Simulation summary

Ce1 K3 S6 Tb2 in C2/m, monoclinic by HSE (remark: 4f levels left out) → computed least direct gap 2.91 eV
K11 Li1 Mn4 O16 in I4̄2m, tetragonal by HSE → computed least direct gap 3.82 eV
K8 Sb4 Sn1 in Fd3̄m, cubic by HSE → computed least direct gap 0.86 eV, computed band gap with spin-orbit coupling 0.67 eV, computed least direct gap with spin-orbit coupling 0.68 eV
Ni3FeSe4 in P-43m by HSE → computed least direct gap 0.17 eV